DFT-r2SCAN run on tetragonal PbCdP2 (I-42d) finished: density = 5.847 g/cm^3, average nearest-neighbor distance ⟨dNN⟩ = 2.590 Å, cell parameter a = 6.017 Å, unit-cell edge length c = 11.97 Å, average distance d_avg from Pb to the 4 nearest atoms = 2.623 Å
DFT-PBEsol run on tetragonal AuAg3Y6La2 (I4mm) finished: density = 7.051 g/cm^3, average nearest-neighbor distance ⟨dNN⟩ = 3.158 Å, cell parameter a = 5.054 Å, unit-cell edge length c = 24.56 Å, average distance d_avg from Ag to the 8 nearest atoms = 3.093 Å, average distance d_avg from Au to the 8 nearest atoms = 3.078 Å
DFT-HSE06 run on InAl3GaP3As2 (Cm) finished: density = 3.776 g/cm^3, average nearest-neighbor distance ⟨dNN⟩ = 2.397 Å, cell parameter a = 20.68 Å, lattice constant b = 3.981 Å, unit-cell edge length c = 5.644 Å, interaxial angle β in the conventional cell = 105.8 degrees
DFT-HSE06 run on Ba2SrCaSeS3 (Pm) finished: density = 4.023 g/cm^3, average nearest-neighbor distance ⟨dNN⟩ = 3.034 Å, cell parameter a = 7.593 Å, lattice constant b = 4.373 Å, unit-cell edge length c = 7.617 Å, interaxial angle β in the conventional cell = 109.5 degrees
DFT-PBEsol run on Cr9Co2Ir (Immm) finished: density = 9.505 g/cm^3, average nearest-neighbor distance ⟨dNN⟩ = 2.365 Å, cell parameter a = 4.002 Å, lattice constant b = 7.898 Å, unit-cell edge length c = 8.601 Å, average distance d_avg from Ir to the 14 nearest atoms = 2.646 Å
DFT-r2SCAN run on Y7Ir2Te2 (Imm2) finished: density = 7.045 g/cm^3, average nearest-neighbor distance ⟨dNN⟩ = 2.947 Å, cell parameter a = 3.967 Å, lattice constant b = 15.74 Å, unit-cell edge length c = 9.527 Å, average distance d_avg from Ir to the 7 nearest atoms = 2.905 Å
DFT-r2SCAN run on Ba4Sr4Cu3AgSb4 (P-43m) finished: density = 5.302 g/cm^3, average nearest-neighbor distance ⟨dNN⟩ = 3.491 Å, cell parameter a = 8.081 Å, average distance d_avg from Ag to the 8 nearest atoms = 3.512 Å, average distance d_avg from Cu to the 8 nearest atoms = 3.495 Å
DFT-r2SCAN run on triclinic In4AgCuAu (P1) finished: density = 9.234 g/cm^3, average nearest-neighbor distance ⟨dNN⟩ = 2.780 Å, average distance d_avg from Ag to the 10 nearest atoms = 2.851 Å, average distance d_avg from Cu to the 10 nearest atoms = 2.831 Å
DFT-HSE06 run on SnGe3RuP4 (P1) finished: density = 5.494 g/cm^3, average nearest-neighbor distance ⟨dNN⟩ = 2.379 Å, cell parameter a = 5.146 Å, lattice constant b = 5.835 Å, unit-cell edge length c = 6.432 Å, average distance d_avg from Ge to the 4 nearest atoms = 2.410 Å
DFT-r2SCAN run on monoclinic NbTaLa5O12 (C2) finished: density = 6.506 g/cm^3, average nearest-neighbor distance ⟨dNN⟩ = 2.199 Å, cell parameter a = 12.98 Å, lattice constant b = 6.107 Å, unit-cell edge length c = 7.826 Å, interaxial angle β in the conventional cell = 107.4 degrees
DFT-HSE06 run on Na2CdSiSe3S (Cm) finished: density = 4.029 g/cm^3, average nearest-neighbor distance ⟨dNN⟩ = 2.446 Å, cell parameter a = 6.645 Å, lattice constant b = 10.74 Å, unit-cell edge length c = 6.151 Å, interaxial angle β in the conventional cell = 121.3 degrees
DFT-r2SCAN run on tetragonal Ag3Ta (P4/mmm) finished: density = 11.83 g/cm^3, average nearest-neighbor distance ⟨dNN⟩ = 2.774 Å, average distance d_avg from Ta to the 8 nearest atoms = 2.855 Å, average distance d_avg from Ag to the 8 nearest atoms = 2.855 Å
DFT-r2SCAN run on monoclinic NbTaTi4Cr2N8 (C2/m) finished: density = 7.263 g/cm^3, average nearest-neighbor distance ⟨dNN⟩ = 2.116 Å, cell parameter a = 10.42 Å, lattice constant b = 6.045 Å, unit-cell edge length c = 6.039 Å, interaxial angle β in the conventional cell = 125.0 degrees
DFT-r2SCAN run on Al2S2Te (I41md) finished: density = 3.178 g/cm^3, average nearest-neighbor distance ⟨dNN⟩ = 2.336 Å, cell parameter a = 7.104 Å, unit-cell edge length c = 10.17 Å, average distance d_avg from S to the 3 nearest atoms = 2.300 Å
DFT-r2SCAN run on Nb3CoRu2Si3 (Amm2) finished: density = 8.099 g/cm^3, average nearest-neighbor distance ⟨dNN⟩ = 2.462 Å, cell parameter a = 3.742 Å, lattice constant b = 10.97 Å, unit-cell edge length c = 6.235 Å, average distance d_avg from Ru to the 12 nearest atoms = 2.719 Å
DFT-HSE06 run on tetragonal NaKCs6S4 (I-42m) finished: density = 3.273 g/cm^3, average nearest-neighbor distance ⟨dNN⟩ = 3.376 Å, cell parameter a = 7.950 Å, unit-cell edge length c = 15.86 Å, average distance d_avg from K to the 4 nearest atoms = 3.464 Å, average distance d_avg from Na to the 4 nearest atoms = 3.283 Å
HSE06+D3 run on monoclinic Bi4TeSe3S2 (Cm) finished: density = 7.236 g/cm^3, average nearest-neighbor distance ⟨dNN⟩ = 2.873 Å, cell parameter a = 19.88 Å, lattice constant b = 4.125 Å, unit-cell edge length c = 7.131 Å, interaxial angle β in the conventional cell = 97.02 degrees
DFT-r2SCAN run on orthorhombic Pd2HfZr (Cmmm) finished: density = 10.87 g/cm^3, average nearest-neighbor distance ⟨dNN⟩ = 2.834 Å, average distance d_avg from Hf to the 8 nearest atoms = 2.777 Å
DFT-r2SCAN run on orthorhombic BiIn2Se4 (Imma) finished: density = 6.035 g/cm^3, average nearest-neighbor distance ⟨dNN⟩ = 2.751 Å, cell parameter a = 8.323 Å, lattice constant b = 8.432 Å, unit-cell edge length c = 11.83 Å, average distance d_avg from Se to the 4 nearest atoms = 2.842 Å
DFT-r2SCAN run on Ta2Pt2SiGe (Pmn21) finished: density = 15.22 g/cm^3, average nearest-neighbor distance ⟨dNN⟩ = 2.492 Å, cell parameter a = 3.833 Å, lattice constant b = 6.483 Å, unit-cell edge length c = 7.490 Å, average distance d_avg from Si to the 9 nearest atoms = 2.607 Å
DFT-PBEsol run on Mg2ZnCdS4 (Cm) finished: density = 3.316 g/cm^3, average nearest-neighbor distance ⟨dNN⟩ = 2.393 Å, cell parameter a = 13.22 Å, lattice constant b = 3.970 Å, unit-cell edge length c = 6.873 Å, interaxial angle β in the conventional cell = 100.1 degrees
DFT-PBEsol run on orthorhombic Ni3Rh2CoZr2 (F222) finished: density = 9.631 g/cm^3, average nearest-neighbor distance ⟨dNN⟩ = 2.633 Å, cell parameter a = 7.581 Å, lattice constant b = 7.616 Å, unit-cell edge length c = 14.89 Å, average distance d_avg from Rh to the 12 nearest atoms = 2.682 Å
DFT-r2SCAN run on monoclinic Zr4SeS3 (C2) finished: density = 6.074 g/cm^3, average nearest-neighbor distance ⟨dNN⟩ = 2.649 Å, cell parameter a = 4.926 Å, lattice constant b = 12.17 Å, unit-cell edge length c = 4.926 Å, interaxial angle β in the conventional cell = 90.33 degrees
DFT-r2SCAN run on monoclinic HAlSeO5 (C2/c) finished: density = 3.712 g/cm^3, average nearest-neighbor distance ⟨dNN⟩ = 1.503 Å, cell parameter a = 7.349 Å, lattice constant b = 7.291 Å, unit-cell edge length c = 7.162 Å, interaxial angle β in the conventional cell = 119.3 degrees
DFT-PBEsol run on tetragonal Cu4PdAg3Hf4 (I4mm) finished: density = 11.99 g/cm^3, average nearest-neighbor distance ⟨dNN⟩ = 2.732 Å, cell parameter a = 4.762 Å, unit-cell edge length c = 17.07 Å, average distance d_avg from Pd to the 10 nearest atoms = 2.788 Å, average distance d_avg from Ag to the 10 nearest atoms = 2.811 Å
DFT-PBEsol run on monoclinic In5CP3N (Cm) finished: density = 6.487 g/cm^3, average nearest-neighbor distance ⟨dNN⟩ = 2.363 Å, cell parameter a = 11.29 Å, lattice constant b = 5.188 Å, unit-cell edge length c = 8.216 Å, interaxial angle β in the conventional cell = 132.5 degrees
DFT-PBEsol run on Sc8Co3Au3Cu2 (I4/mmm) finished: density = 7.747 g/cm^3, average nearest-neighbor distance ⟨dNN⟩ = 2.772 Å, cell parameter a = 4.581 Å, unit-cell edge length c = 25.62 Å, average distance d_avg from Au to the 8 nearest atoms = 2.794 Å, average distance d_avg from Co to the 8 nearest atoms = 2.794 Å
DFT-r2SCAN run on monoclinic SnHgPb2Te2Se2 (P2/m) finished: density = 7.886 g/cm^3, average nearest-neighbor distance ⟨dNN⟩ = 3.014 Å, cell parameter a = 7.746 Å, lattice constant b = 4.317 Å, unit-cell edge length c = 7.793 Å, interaxial angle β in the conventional cell = 112.1 degrees
DFT-PBEsol run on monoclinic Li8Ca2AsP3 (Pm) finished: density = 2.152 g/cm^3, average nearest-neighbor distance ⟨dNN⟩ = 2.567 Å, cell parameter a = 7.354 Å, lattice constant b = 4.246 Å, unit-cell edge length c = 7.892 Å, interaxial angle β in the conventional cell = 108.1 degrees
DFT-HSE06 run on rhombohedral Sn6B3O9BrCl2 (R3) finished: density = 4.345 g/cm^3, average nearest-neighbor distance ⟨dNN⟩ = 1.883 Å, cell parameter a = 8.424 Å, unit-cell edge length c = 19.39 Å, average distance d_avg from Br to the 14 nearest atoms = 3.418 Å, average distance d_avg from Cl to the 14 nearest atoms = 3.406 Å
DFT-HSE06 run on monoclinic RuNa5O4 (C2/m) finished: density = 3.218 g/cm^3, average nearest-neighbor distance ⟨dNN⟩ = 2.123 Å, cell parameter a = 5.486 Å, lattice constant b = 10.13 Å, unit-cell edge length c = 5.517 Å, interaxial angle β in the conventional cell = 109.5 degrees
rev-vdW-DF2 run on orthorhombic Zn4Sn4Te3Se5 (Cmm2) finished: density = 5.538 g/cm^3, average nearest-neighbor distance ⟨dNN⟩ = 2.716 Å, cell parameter a = 8.611 Å, lattice constant b = 8.761 Å, unit-cell edge length c = 12.04 Å, average distance d_avg from Se to the 4 nearest atoms = 2.727 Å